First-principles data

wurtzite GaN (P63mc), interstitial Fe, charge +1, spin 3/2, about C3v symmetry, nucleus: Ga with 4 N at 1.86 to 2.09 Å and 1 Fe at 2.29 Å, 2.29 Å from the atom with the most spin, mean of 3 alike by hybrid DFT (HSE06) (remark: the isotropic part lacks core polarization) -> smallest-magnitude principal value of the ⁶⁹Ga hyperfine tensor -34.2 MHz, ⁶⁹Ga principal hyperfine coupling constant (second largest in magnitude) -35.6 MHz, ⁶⁹Ga principal hyperfine coupling constant (largest in magnitude) -35.9 MHz
monoclinic gallia, substitutional Co on the Ga site (CoGa), charge +1, spin 1/2, on the Ga site with 6 O at a mean 2.00 Å, about Cs symmetry, nucleus: Ga with 6 O at 1.92 to 2.13 Å, 3.09 Å from the atom with the most spin, mean of 2 alike by hybrid DFT (HSE06) (remark: the isotropic part lacks core polarization) -> smallest-magnitude principal value of the ⁶⁹Ga hyperfine tensor 8.49 MHz, ⁶⁹Ga principal hyperfine coupling constant (second largest in magnitude) 8.80 MHz, ⁶⁹Ga principal hyperfine coupling constant (largest in magnitude) 11.8 MHz